First-principles data

PbLuAgF6 [P-6] | r²SCAN | electronic permittivity by r2SCAN: 3.10
Rb2SbBrCl4 [P1] | r²SCAN | electronic permittivity by r2SCAN: 3.07
RbCdAs [P6_3/mmc] | r²SCAN | electronic permittivity by r2SCAN: 12.56
LiCaH3 [Pm-3m] | r²SCAN | electronic permittivity by r2SCAN: 4.66
PbHfO3 [R3c] | r²SCAN | electronic permittivity by r2SCAN: 5.42
MgS2O7 [Cmcm] | r²SCAN | electronic permittivity by r2SCAN: 2.26
Cd4BeSe5 [I-4] | r²SCAN | electronic permittivity by r2SCAN: 6.38
BaB2O3F2 [P31m] | r²SCAN | electronic permittivity by r2SCAN: 2.73
Fr3AlCl6 [P42/m] | r²SCAN | electronic permittivity by r2SCAN: 2.83
K2TlAc3Se6 [C2/m] | r²SCAN | electronic permittivity by r2SCAN: 5.22
KGe2N3 [Cmc2_1] | r²SCAN | electronic permittivity by r2SCAN: 4.89
SrHfF6 [R-3m] | r²SCAN | electronic permittivity by r2SCAN: 2.32
Cs2ZnSiO4 [I-4] | r²SCAN | electronic permittivity by r2SCAN: 3.13
SrCuSF [Cmcm] | r²SCAN | electronic permittivity by r2SCAN: 4.91
Na6BiH2Br [P4/mmm] | r²SCAN | electronic permittivity by r2SCAN: 5.27
KLi2NbO4 [Ama2] | r²SCAN | electronic permittivity by r2SCAN: 2.85